Simulation summary

## Si0.5Ge0.5(100)-(2×1), one H on each dimer atom, with 0.8 H nm⁻² subsequently substituted by Br, reaction H(surface) + 1/2 Br2(g) → Br(surface) + 1/2 H2(g), 1.23 nm^2 surface supercell
HSE06//r2SCAN+rVV10 results
remark: r2SCAN+rVV10 missed its lab check on metals; one random arrangement of the alloy
integral reaction energy at this coverage, averaged from zero coverage: -1.27 eV

## polar orthorhombic (Pca21) ZrO2 with Sc on 12.5% of the cation sites and F on 6.25% of the anion sites, stress-free, one quasi-random Zr28Sc4O60F4 cell
HSE06 results
remark: not checked against measurements
K_VRH: 198 GPa
modulus of rigidity (Hill average): 103 GPa